First-principles data

a shorted capacitor of polar (Pca21) Hf0.5Zr0.5O2 (001) between Ti-ended TiN(111) electrodes, 8 cation planes thick, ordered alloy, rock-salt TiN strained to fit the film, abrupt single-domain model, polarization counted from cubic fluorite, with 1 O removed for each outermost cation at its top interface, polarized toward the top interface / LDA on r2SCAN+rVV10 geometries (remark: not checked against measurements; an energy is sensitive to spin; the reference film became distorted at an interface; includes any change in the interface's reconstruction) / energy change from the stoichiometric interface (relative to O2 at 0 K, uncorrected): 5.93 eV per O removed